Simulation summary

With DFT (r2SCAN), we obtain for monoclinic Na$_{5}$NbO$_{5}$ in #15 a shear modulus of 31.4 GPa, a Young's modulus of 80.5 GPa, a Poisson ratio of 0.28, a density of 3.13 g/cm³, a hydrostatic bulk modulus of 60.2 GPa and a universal anisotropy index of 1.1. With r2SCAN+rVV10, we obtain for SiSe2F5 in C2/m a unscreened plasma energy of free electrons of 1.70 eV, a least unscreened plasma energy over polarisations of 0.06 eV, a lowest plasmon of 1.33 eV, an interband onset of 3.75 eV, a width of clear window above plasmon of 2.42 eV and a sunlight absorbed by an opaque piece of 84 %. Calculations on Rb4AuCl3 in Cmmm with r2SCAN+rVV10 yield a mean Bader charge (Rb) of 0.84 e, a mean Bader charge (Au) of -0.78 e and a mean Bader charge (Cl) of -0.85 e. Calculations on Fe2B3 in P63/mmc with DFT (r2SCAN) (remark: metallic, and in good metals electrons carry most of the heat) yield a bulk over shear modulus of 1.67, a longitudinal sound speed of 9.19 km/s, a transverse sound speed of 5.30 km/s, a mean sound speed of 5.88 km/s, a Debye temperature of 885 K and a minimum lattice thermal conductivity of 2.8 W/(m K). Calculations on triclinic C$_{17}$H$_{18}$N$_{2}$O in #2 with r2SCAN+rVV10 yield an electron density of states mass of 12 m_e, an effective density of conduction states at 300 K of 9.8e+20 per cm³, a distance to the next conduction band of 0.01 eV, a hole mass of 4.0 m_e, a hole density of states mass of 4.0 m_e and an effective density of valence states at 300 K of 2e+20 per cm³. With DFT (r2SCAN), we obtain for rhombohedral RhBO$_{3}$ in #167 an electron effective mass of 1.90 m_e. With hybrid DFT (HSE06), we obtain for Rb2SrYbAs2 in P-4m2 a calculated least direct gap of 1.43 eV, a calculated band gap with spin-orbit coupling of 0.82 eV and a calculated least direct gap with spin-orbit coupling of 0.87 eV. With DFT (r2SCAN), we obtain for monoclinic HfTi$_{6}$Mn$_{2}$ in #12 a plasma frequency of 2.96 eV, a rms Fermi velocity of 2.52 ×10⁵ m/s, a resistivity times mean free path of 15.3 ×10⁻¹⁶ Ω m², a lowest plasma frequency of 1.92 eV, a highest plasma frequency of 3.81 eV and a resistivity times mean free path along best axis of 9.23 ×10⁻¹⁶ Ω m². Calculations on tetragonal Ca$_{2}$Pt$_{4}$InGa$_{3}$ in #115 with DFT (r2SCAN) yield a nearest neighbours (Pt–Ga) of 2.46 Å, a nearest neighbours (Pt–In) of 2.67 Å and a nearest neighbours (Ca–Pt) of 3.18 Å. With r2SCAN+rVV10, we obtain for monoclinic K$_{2}$MgBr$_{6}$ in #12 a mean Bader charge (K) of 0.85 e, a mean Bader charge (Mg) of 1.71 e and a mean Bader charge (Br) of -0.57 e. Calculations on hexagonal Ti$_{6}$SiAs$_{2}$ in #189 with DFT (r2SCAN) (remark: metallic, and in good metals electrons carry most of the heat) yield a bulk over shear modulus of 1.74, a longitudinal sound speed of 6.94 km/s, a transverse sound speed of 3.96 km/s, a mean sound speed of 4.40 km/s, a Debye temperature of 521 K and a minimum lattice thermal conductivity of 1.3 W/(m K). Calculations on monoclinic Ca$_{5}$Ag$_{5}$Zn$_{2}$ in #12 with DFT (r2SCAN) yield a field gradient Vzz (Zn) of 6.02 ×10²¹ V/m², a field gradient's asymmetry (Zn) of 0.11, a quadrupole coupling size (Zn) of 17.8 MHz and a highest NQR line (Zn) of 5.32 MHz.